Calculated properties

NiAl, (110) slab, about 10 Å thick, with Fe for the outermost Al by GGA-PBEsol => density of states within about 0.2 eV of the Fermi level 0.779 states/eV per atom, spin polarisation near the Fermi level -46.73 %, largest spin moment on one atom 2.972 μB
α-Fe(001) surface, 9.8 Å film by GGA-PBEsol => density of states within about 0.2 eV of the Fermi level 1.200 states/eV per atom, spin polarisation near the Fermi level -7.54 %, largest spin moment on one atom 2.876 μB
Cr3S4-type Co3Se4(001) surface, 10.6 Å film by LDA => density of states within about 0.2 eV of the Fermi level 0.959 states/eV per atom, largest spin moment on one atom 0.004 μB
PdSi (P213, no. 198) by GGA-PBE => density of states within about 0.2 eV of the Fermi level 0.330 states/eV per atom
NbMo2(10-10) surface (P-3m1, no. 164), 15.5 Å film by WC => density of states within about 0.2 eV of the Fermi level 0.726 states/eV per atom
NbSi2, (0001) slab, about 13 Å thick, with Mo for the outermost Nb by vdW-DF2 => density of states within about 0.2 eV of the Fermi level 0.534 states/eV per atom
ordered Zr0.5Ti0.5S(110) surface (P4mm, no. 99), 4.9 Å film by RPBE => density of states within about 0.2 eV of the Fermi level 0.658 states/eV per atom
TiTaRu2(110) surface (P4/mmm, no. 123), 4.3 Å film by GGA-PBE => density of states within about 0.2 eV of the Fermi level 0.782 states/eV per atom
CuBi (P63/mmc), (11-20) surface, 6.5 Å film by PBE+D3 => density of states within about 0.2 eV of the Fermi level 0.557 states/eV per atom
HfTiN(010) surface (Cmmm, no. 65), 3.7 Å film by GGA-PBE => density of states within about 0.2 eV of the Fermi level 1.004 states/eV per atom
HfCoNiSi2(100) surface (P4/nmm, no. 129), 5.5 Å film by r²SCAN => density of states within about 0.2 eV of the Fermi level 0.884 states/eV per atom
CSi7(11-20) surface (R3m, no. 160), 5.5 Å film by LDA => density of states within about 0.2 eV of the Fermi level 0.239 states/eV per atom
TlPb(11-20) surface (R-3m, no. 166), 10.3 Å film by LDA => density of states within about 0.2 eV of the Fermi level 0.416 states/eV per atom
TiIrSi2 (Pmn21, no. 31) by GGA-PBE => density of states within about 0.2 eV of the Fermi level 0.535 states/eV per atom
ordered Ta0.5Nb1.5VC3(100) surface (C2/m, no. 12), 4.6 Å film by r²SCAN => density of states within about 0.2 eV of the Fermi level 0.626 states/eV per atom
full-Heusler MnRh2Sn by GGA-PBEsol => density of states within about 0.2 eV of the Fermi level 0.525 states/eV per atom, mean Fermi velocity 4.130 10⁵ m/s, spin polarisation near the Fermi level 2.01 %, largest spin moment on one atom 3.640 μB